Simulation summary

r2SCAN+rVV10 predicts that the (0001) surface plane of WSe7F48 (No. 148) has a surface energy σ of 0.10 J/m2.